{"compound": "orthorhombic PbIn₄Sr₃", "space_group": "Cmcm, No. 63", "method": "HSE06 with spin–orbit coupling", "Seebeck tensor component Scc at 900 K without doping [uV/K]": -25}
{"compound": "orthorhombic SnGeTe₂", "space_group": "Pnma, No. 62", "method": "r2SCAN with spin–orbit coupling", "remark": "The undoped crystal's own electrons and holes change the coefficient by 10 μV/K or more up to 10¹⁸ per cm³ at 300 K, up to 10¹⁹ at 600 K and up to 10²⁰ at 900 K, and the second set's often at heavier doping and lower temperature too. Those values, of which some even have their sign reversed, hang on the gap, and on giving electrons and holes the same relaxation time. r2SCAN usually makes a gap too narrow. HSE06 gives these bands a gap of 0.47 eV", "thermoelectric power of the undoped crystal at 300 K [uV/K]": -122, "thermoelectric power of the undoped crystal at 600 K [uV/K]": -101, "thermoelectric power of the undoped crystal at 900 K [uV/K]": -105}
{"compound": "tetragonal TiAgLaO₄", "space_group": "P4/nmm, No. 129", "method": "r2SCAN with spin–orbit coupling", "thermoelectric power of the undoped crystal at 900 K [uV/K]": -512}
{"compound": "tetragonal AlInSrTe₄", "space_group": "P4/nbm, No. 125", "method": "HSE06 with spin–orbit coupling", "Sa (undoped, 600 K) [uV/K]": -541, "Seebeck tensor component Scc at 600 K without doping [uV/K]": -696}
{"compound": "LaAuSb2", "space_group": "P4/nmm", "method": "r2SCAN with spin–orbit coupling", "remark": "The undoped crystal's own electrons and holes change the coefficient by 10 μV/K or more up to 10²¹ per cm³ at 300 K, up to 10²¹ at 600 K and up to 10²¹ at 900 K, and the second set's often at heavier doping and lower temperature too. Those values, of which some even have their sign reversed, hang on the overlap, and on giving electrons and holes the same relaxation time. r2SCAN can close a real gap. HSE06 gives these bands no gap", "thermoelectric power of the undoped crystal at 300 K [uV/K]": -12, "thermoelectric power of the undoped crystal at 600 K [uV/K]": -20}
{"compound": "rucklidgeite (Bi₂PbTe₄)", "method": "HSE06 with spin–orbit coupling", "Sa (undoped, 900 K) [uV/K]": 15}
{"compound": "tetragonal Sn₂Mg₂Ba", "space_group": "P4/nmm, No. 129", "method": "HSE06 with spin–orbit coupling", "Sa (undoped, 300 K) [uV/K]": 3, "Sa (undoped, 600 K) [uV/K]": 3, "Sa (undoped, 900 K) [uV/K]": -2, "Seebeck tensor component Scc at 300 K without doping [uV/K]": 10, "Seebeck tensor component Scc at 600 K without doping [uV/K]": 21, "Seebeck tensor component Scc at 900 K without doping [uV/K]": 28}
{"compound": "rhombohedral Bi₂Ge₃Se₆", "space_group": "R3m, No. 160", "method": "r2SCAN with spin–orbit coupling", "remark": "The undoped crystal's own electrons and holes change the coefficient by 10 μV/K or more up to 10²⁰ per cm³ at 300 K, up to 10²¹ at 600 K and up to 10²¹ at 900 K, and the second set's often at heavier doping and lower temperature too. Those values, of which some even have their sign reversed, hang on the overlap, and on giving electrons and holes the same relaxation time. r2SCAN can close a real gap. HSE06 gives these bands no gap", "Sa (undoped, 300 K) [uV/K]": -2, "Sa (undoped, 600 K) [uV/K]": -8, "Seebeck tensor component Scc at 300 K without doping [uV/K]": -1, "Seebeck tensor component Scc at 600 K without doping [uV/K]": -1, "Seebeck tensor component Scc at 900 K without doping [uV/K]": 5}
{"compound": "Hg5Te4S", "space_group": "R3m", "method": "r2SCAN with spin–orbit coupling", "remark": "The undoped crystal's own electrons and holes change the coefficient by 10 μV/K or more up to 10¹⁹ per cm³ at 300 K, up to 10²⁰ at 600 K and up to 10²⁰ at 900 K, and the second set's often at heavier doping and lower temperature too. Those values, of which some even have their sign reversed, hang on the gap, and on giving electrons and holes the same relaxation time. r2SCAN usually makes a gap too narrow", "thermoelectric power of the undoped crystal at 600 K [uV/K]": -5}
{"compound": "orthorhombic Sc₂TeSe₂", "space_group": "Immm, No. 71", "method": "HSE06 with spin–orbit coupling", "Sb (undoped, 600 K) [uV/K]": -134}
{"compound": "tetragonal HfSiTe", "space_group": "P4/nmm, No. 129", "method": "r2SCAN with spin–orbit coupling", "remark": "The undoped crystal's own electrons and holes change the coefficient by 10 μV/K or more up to 10²¹ per cm³ at 300 K, up to 10²¹ at 600 K and up to 10²¹ at 900 K, and the second set's often at heavier doping and lower temperature too. Those values, of which some even have their sign reversed, hang on the overlap, and on giving electrons and holes the same relaxation time. r2SCAN can close a real gap. HSE06 gives these bands no gap", "Sa (undoped, 300 K) [uV/K]": -1, "Sa (undoped, 600 K) [uV/K]": -3}
{"compound": "monoclinic CdAg₄Ge₂S₇", "space_group": "Cc, No. 9", "method": "HSE06 with spin–orbit coupling", "thermoelectric power of the undoped crystal at 900 K [uV/K]": -925}
{"compound": "tetragonal Al₂GeTe₄", "space_group": "I4̄, No. 82", "method": "r2SCAN with spin–orbit coupling", "remark": "The undoped crystal's own electrons and holes change the coefficient by 10 μV/K or more up to 10¹⁸ per cm³ at 600 K and up to 10¹⁹ at 900 K, and the second set's often at heavier doping and lower temperature too. Those values hang on the gap, and on giving electrons and holes the same relaxation time. r2SCAN usually makes a gap too narrow. HSE06 gives these bands a gap of 0.88 eV", "Sa (undoped, 300 K) [uV/K]": 150}
{"compound": "Rb2Au3Tl", "space_group": "Pmma", "method": "r2SCAN with spin–orbit coupling", "remark": "The undoped crystal's own electrons and holes change the coefficient by 10 μV/K or more up to 10²⁰ per cm³ at 300 K, up to 10²⁰ at 600 K and up to 10²¹ at 900 K, and the second set's often at heavier doping and lower temperature too. Those values, of which some even have their sign reversed, hang on the overlap, and on giving electrons and holes the same relaxation time. r2SCAN can close a real gap. HSE06 gives these bands no gap", "thermoelectric power of the undoped crystal at 600 K [uV/K]": -5}
{"compound": "monoclinic Sb₂Te₃", "space_group": "C2/m, No. 12", "method": "r2SCAN with spin–orbit coupling", "remark": "The undoped crystal's own electrons and holes change the coefficient by 10 μV/K or more up to 10¹⁹ per cm³ at 600 K and up to 10²⁰ at 900 K, and the second set's often at heavier doping and lower temperature too. Those values, of which some even have their sign reversed, hang on the gap, and on giving electrons and holes the same relaxation time. r2SCAN usually makes a gap too narrow. HSE06 gives these bands a gap of 0.38 eV", "intrinsic S(600 K) along the σ_max axis [uV/K]": -10, "intrinsic S(900 K) along the σ_max axis [uV/K]": -25, "Seebeck coefficient S of the undoped material at 600 K along the axis of second-highest conductivity [uV/K]": -26}
{"compound": "skippenite (Bi₂TeSe₂)", "space_group": "R3̄m, No. 166", "method": "r2SCAN with spin–orbit coupling", "remark": "The undoped crystal's own electrons and holes change the coefficient by 10 μV/K or more up to 10¹⁹ per cm³ at 300 K, up to 10²⁰ at 600 K and up to 10²⁰ at 900 K, and the second set's often at heavier doping and lower temperature too. Those values, of which some even have their sign reversed, hang on the gap, and on giving electrons and holes the same relaxation time. r2SCAN usually makes a gap too narrow. HSE06 gives these bands a gap of 0.19 eV", "thermoelectric power of the undoped crystal at 900 K [uV/K]": -20}
{"compound": "2H-GaAgO₂", "method": "r2SCAN with spin–orbit coupling", "remark": "The undoped crystal's own electrons and holes change the coefficient by 10 μV/K or more up to 10¹⁸ per cm³ at 900 K, and the second set's often at heavier doping and lower temperature too. Those values hang on the gap, and on giving electrons and holes the same relaxation time. r2SCAN usually makes a gap too narrow. HSE06 gives these bands a gap of 2.05 eV", "thermoelectric power of the undoped crystal at 600 K [uV/K]": -553}
{"compound": "rhombohedral Sb₄Se₃", "space_group": "R3̄m, No. 166", "method": "r2SCAN with spin–orbit coupling", "remark": "The undoped crystal's own electrons and holes change the coefficient by 10 μV/K or more up to 10²⁰ per cm³ at 300 K, up to 10²⁰ at 600 K and up to 10²⁰ at 900 K, and the second set's often at heavier doping and lower temperature too. Those values, of which some even have their sign reversed, hang on the overlap, and on giving electrons and holes the same relaxation time. r2SCAN can close a real gap. HSE06 gives these bands no gap", "thermoelectric power of the undoped crystal at 900 K [uV/K]": -7}
{"compound": "tetragonal Zn₅TeSe₄", "space_group": "I4̄m2, No. 119", "method": "HSE06 with spin–orbit coupling", "Sa (undoped, 900 K) [uV/K]": -585, "Seebeck tensor component Scc at 900 K without doping [uV/K]": -1076}
{"compound": "CaSn4Te5", "space_group": "Immm", "method": "HSE06 with spin–orbit coupling", "Sb (undoped, 600 K) [uV/K]": -8, "Sb (undoped, 900 K) [uV/K]": -10}
{"compound": "rhombohedral SmTlSe₂", "space_group": "R3̄m, No. 166", "method": "DFT-HSE06", "Sa (undoped, 900 K) [uV/K]": -5}
{"compound": "CdP2", "space_group": "Pna21", "method": "HSE06 with spin–orbit coupling", "Sb (undoped, 900 K) [uV/K]": -160, "Seebeck tensor component Scc at 900 K without doping [uV/K]": -318}
{"compound": "Ba4VN4", "space_group": "P-1", "method": "HSE06 with spin–orbit coupling", "thermoelectric power of the undoped crystal at 900 K [uV/K]": -3}
{"compound": "Na3AuO2", "space_group": "P42/mnm", "method": "r2SCAN with spin–orbit coupling", "remark": "The holes are so heavy that they may hop rather than move in bands, which the calculation assumes", "Sa (undoped, 900 K) [uV/K]": -1065, "Seebeck tensor component Scc at 900 K without doping [uV/K]": -1149}